We ran r2SCAN + T-matrix and Boltzmann transport on a vanadium dopant on a zinc site in indium gallium zinc oxide (ZnInGaO4) (space group R3m, no. 160) (ordered model, q = +3, n_def = 1×10²⁰ cm⁻³, without phonon-carrier scattering) (remark: this method missed its lab check on dopants that give free carriers; the defect's scattering is probably a little low; the real, disordered material conducts heat much less well) and found that its mean phonon-defect scattering rate from the force-constant change alone (0.5 THz) is 0.077 ns⁻¹ and its mean phonon-defect scattering rate from the force-constant change alone (1 THz) is 1.9 ns⁻¹.

When the point defect N_i in c-indium(III) oxide (1×10²⁰ cm⁻³ of defects in the +3 charge state, neglecting phonon-carrier scattering) is calculated with HSE06 (partly with r2SCAN force constants) + T-matrix and Boltzmann transport (remark: the same calculation in r2SCAN missed its lab check on dopants that give free carriers; the defect's scattering is probably a little low; rough, as an atom is too loosely held to be harmonic), the mean phonon-defect scattering rate from the force-constant change alone (0.5 THz) is 0.15 ns⁻¹, the mean phonon-defect scattering rate from the force-constant change alone (1 THz) is 2.3 ns⁻¹, the mean phonon-defect scattering rate from the force-constant change alone (1.5 THz) is 12 ns⁻¹, the mean phonon-defect scattering rate from the force-constant change alone (2 THz) is 43 ns⁻¹, the mean phonon-defect scattering rate from the force-constant change alone (3 THz) is 120 ns⁻¹ and the mean phonon-defect scattering rate from the force-constant change alone (4 THz) is 110 ns⁻¹.